First-principles data

When melt-quenched amorphous YAlHfOx (Y:Al:Hf = 47:31:22) is calculated with r2SCAN+rVV10 (remark: a learned potential made the glass), the material density is 5.68 g/cm^3.
We ran r2SCAN+rVV10 on melt-quenched amorphous As–Te–Se (12 at.% As, 50 at.% Te and 38 at.% Se) (remark: a learned potential made the glass) and found that its material density is 5.18 g/cm^3.
We ran r2SCAN+rVV10 on melt-quenched amorphous zirconium silicon hafnium oxide (Si/(Zr+Si+Hf) = 0.25, Hf/(Zr+Si+Hf) = 0.06) (remark: a learned potential made the glass) and found that its material density is 5.06 g/cm^3.
When melt-quenched amorphous Si-Ca-O-N (cation ratio Si:Ca = 51:49, N/(N+O) = 0.34) is calculated with r2SCAN+rVV10 (remark: a learned potential made the glass), the material density is 2.901 g/cm^3, the Young modulus is 97.108 GPa, the mean cationic coordination number ⟨CN⟩ is 5.008, the mean bond length ⟨d⟩ is 2.120 Å and the formation energy is -2.543 eV atom⁻¹.